Simulation summary

Task: estimate the HSE06 result for an O vacancy near the SiO₂/Si₀.₇₅Ge₀.₂₅(110) interface, Si₀.₇₅Ge₀.₂₅ coherently strained to Si (3.4 Å deep in the a-SiO₂ layer measured from interface 2, bonded to 2 Si) (remark: one site in one model).
Answer: integrated spin density in charge state 0 0.00 Bohr magnetons and R_min(Si-Si) across the vacancy (charge 0) 2.41 angstrom

Q: What does r2SCAN-D4//ωB97X-D3(BJ) give for dissociative electron ionisation of isolated W(CO)₅ (products: W(CO)₄, CO⁺, 2 e⁻) (remark: not checked against measurements)?
A: The 0 K thermochemical limit for the reaction is 15.91 eV.

Q: What does PBEsol give for non-crystalline Ir₆₅C₃₅ (rapidly cooled from the liquid state) (remark: some light atoms bonded to each other; a learned potential made the glass)?
A: The typical distance from each C atom to its closest C neighbor is 2.78 angstrom, the typical interatomic distance from carbon to the closest iridium is 1.97 angstrom and the typical distance from each Ir atom to its closest Ir neighbor is 2.63 angstrom.

Q: What does rev-vdW-DF2 give for the decomposition of surface-bound NHN to surface-bound NH and nitrogen adatom on Ir(211) (remark: this method missed its lab check)?
A: The energy barrier for the surface reaction from the adsorbed initial state is 0.59 eV.

Q: What does PBEsol on rescaled r2SCAN geometries give for an isolated [110] nanowire with a diameter of 0.77 nm, made of TaP (tantalum monophosphide) (I4₁md, no. 109) (wire stoichiometry Ta₇P₇, 14 atoms in the 1D unit cell, temperature 300 K, axial current flow) (remark: not checked against measurements; partly reconstructed from the ideal cut)?
A: The Sharvin conductance at a Fermi-level offset of -0.2 eV is 2.21 G₀, the Sharvin conductance at a Fermi-level offset of -0.1 eV is 2.82 G₀, the Sharvin conductance at a Fermi-level offset of +0.1 eV is 2.01 G₀ and the Sharvin conductance at a Fermi-level offset of +0.2 eV is 2.09 G₀.

Q: What does PBE0-D3(BJ) give for gaseous RuCpCl(CO)2?
A: The magnitude of the dipole moment is 5.83 D, the E(HOMO) is -6.59 eV, the computed HOMO–LUMO gap is 4.96 eV, the ZPE correction to the electronic energy is 272.4 kJ mol⁻¹, the standard entropy S° at 298 K is 432 J/(mol K) and the harmonic wavenumber of the strongest infrared band is 2108 cm^-1.

Q: What does RPBE on rescaled rev-vdW-DF2 geometries give for a substitutional Mo impurity at a lattice site 2.3 Å beneath the (101̄1) surface of Ru (remark: the same calculation in rev-vdW-DF2 missed its lab check on pure metals)?
A: The energy to replace one ruthenium atom with molybdenum using the elemental solids as reservoirs is -0.51 eV and the segregation energy relative to the equivalent site 4.4 Å below the surface (negative if this site is favored) is -0.25 eV.

Q: What does HSE06 give for an As dangling bond (backed by one Al, one Ga and one In) with O in place of the As near the interface of Al2O3 on As-terminated In0.5Ga0.5As(001) (within In₀.₅Ga₀.₅As at 0.8 Å from interface 2, formed by Al₂O₃ and the lower In₀.₅Ga₀.₅As(001) surface terminated by arsenic) (remark: one site in one model)?
A: The integrated spin density in charge state 0 is 0.00 Bohr magnetons, the closest-neighbor bond length of the O atom, to Al, charge state 0 is 1.731 angstrom and the IAO charge of the O atom, charge state 0 is -0.87 e.

Q: What does r2SCAN (VASP) give for Ga on Ge's site at the extrinsic stacking fault on (111) in Ge (Fd-3m) (charge -1, relative to its site in the bulk) (remark: not checked against measurements)?
A: The site energy ΔE in a cubic (ABC) stacking environment, 1.2 Å from the central plane of the planar defect is 0.018 eV, the E_site at d = 2.0 Å from the fault center (hexagonal layer) is 0.016 eV, the E_site at d = 4.5 Å from the fault center (hexagonal layer) is 0.012 eV, the site energy ΔE in a cubic (ABC) stacking environment, 5.3 Å from the central plane of the planar defect is 0.016 eV and the site energy ΔE in a cubic (ABC) stacking environment, 8.6 Å from the central plane of the planar defect is 0.002 eV.

Q: What does HSE06 give for La on Hf's site in monoclinic HfO2 (P21/c) (in its lowest form at each charge) (remark: the supercell may bias an open shell's anisotropy; not checked against measurements)?
A: The algebraically smallest eigenvalue of Pij, the elastic dipole tensor, in the 0 charge state (positive if the crystal expands) is 14.4 eV, the middle principal value of the elastic dipole tensor Pij at q = 0 (positive = expands the crystal) is 18.7 eV and the largest principal value of the elastic dipole tensor in charge state 0 (positive for lattice expansion) is 26.1 eV.

Q: What does HSE06 (partly with r2SCAN force constants) + T-matrix and Boltzmann transport give for hafnium replacing magnesium (Hf_Mg) in rock-salt magnesium monoxide (defects of charge +2, ignoring scattering from mobile carriers) (remark: the same calculation in r2SCAN missed its lab check on dopants that give free carriers; the defect's scattering is probably a little low)?
A: The lattice thermal conductivity at 300 K for a defect concentration of 1 × 10¹⁷ cm⁻³ is 54.8 W m-1 K-1, the lattice component of the thermal conductivity at 300 K with 1 × 10¹⁸ defects per cm³ is 54.4 W m-1 K-1, the phonon thermal conductivity at 300 K and a defect density of 1 × 10¹⁹ cm⁻³ is 51.1 W m-1 K-1, the phonon thermal conductivity at 300 K and a defect density of 1 × 10²⁰ cm⁻³ is 35.9 W m-1 K-1 and the 300 K lattice thermal conductivity at a defect density of 1E21 cm-3 is 13.2 W m-1 K-1.

Task: estimate the a mean-field microkinetic model on rev-vdW-DF2 (worse than guessing on published processes) result for thermal ALD of IrAl on Al/Ir-terminated IrAl(110) using IrCl(CO)₃ and then AlH(CH₃)₂ (doses: 10 Pa for 2 s then 100 Pa for 10 s, with 5 s purges) (remark: this model missed its lab check; growth from the precursor alone may be false; the model has no sink for the precursor's carbon, so any that stays limits growth; saturation is unsure, as dense layers rebuild the surface; self-limited growth, with solid C favoured; not yet steady).
Answer: net areal density of Al atoms added per cycle at 100 °C 0.16 atoms/nm² and net areal density of Ir atoms added per cycle at 100 °C 0.19 atoms/nm²

Q: What does LDA on PBEsol geometries give for randomly placed interstitial H atoms in Mo (Im-3m) (3.0 per 100 lattice sites)?
A: The Fermi-level DOS per atom is 0.58 states/(eV atom).

Task: estimate the rev-vdW-DF2//r2SCAN+rVV10 result for the etch step (*Si)SiBr3 + HCl(g) → *SiH + SiBr3Cl(g) (HCl breaking the last Si-Si back bond) on H-terminated Si(111) (one H per surface Si atom) (supercell cross-section 1.15 nm²) (remark: not checked against measurements).
Answer: initial-state adsorption energy Ead (negative for binding) -0.22 eV, reaction energy from separated reactants to separated products -0.27 eV, ΔE (separated reactants → adsorbed products) -0.52 eV and E_des of the gaseous product 0.25 eV

Task: estimate the PBEsol on r2SCAN+rVV10 geometries result for the 8-formula-unit CaTiO₃ perovskite supercell with 1 Zr substituted for Ti (stress-free, space group P1, pseudocubic axes a ≤ b ≤ c) (remark: not checked against measurements).
Answer: ⟨Z*aa⟩ of Ca 2.41 e, average Born effective charge of Ca along the b axis 2.46 e, mean Born effective charge Z*cc of Ca 2.45 e, ⟨Z*aa⟩ of Ti 6.68 e, average Born effective charge of Ti along the b axis 6.64 e and mean Born effective charge Z*cc of Ti 6.52 e

Q: What does HSE06 give for lithium replacing magnesium (Li_Mg) in normal spinel magnesium aluminium oxide (remark: a lower state may be missing; a charge may not be stable; the carriers may be the host's own; the host's gap may be too narrow; not checked against measurements)?
A: The ε(+/0) − Ev is 0.03 eV and the Ec − ε(+/0) is 7.15 eV.